DFT results

## a free-standing (001) film of 2 cation layers cut from tetragonal (P42/nmc) Hf0.5Zr0.5O2, indexed on a 3.6 × 3.6 × 5.2 Å cell, Hf and Zr in alternate planes, with 2 × (O replaced by 2 F) on each face per 26 Å² cell
r²SCAN+rVV10 results
remark: not checked against measurements; the film left that phase as it relaxed, and what it became depends on the search
excess stress per face along the cell's 5.06 Å edge (positive if tensile): 0.44 N/m
excess stress per face perpendicular to the cell's 5.06 Å edge (positive if tensile): -2.41 N/m
magnitude of the shear excess stress per face along the cell's 5.06 Å edge: 0.11 N/m

## a free-standing (001) film of 6 cation layers cut from polar orthorhombic (Pca21) ZrO2, polar axis c, 1×2 cell, with 3 × (OH⁻ added on the positive face and H⁺ added on the negative face) per 53 Å² cell
r²SCAN+rVV10 results
remark: not checked against measurements; includes the effect of the field from its faces' net charge
excess stress per face along the cell's 5.06 Å edge (positive if tensile): 1.64 N/m
excess stress per face perpendicular to the cell's 5.06 Å edge (positive if tensile): 0.79 N/m
magnitude of the shear excess stress per face along the cell's 5.06 Å edge: 1.40 N/m